First-principles data

DFT (PBEsol) gives a sheet of Bi2Sb4Te6Se3 an energy of mixing from Bi2Sb4Te9 and Bi2Sb4Se9 as such sheets of 9.717 meV/atom.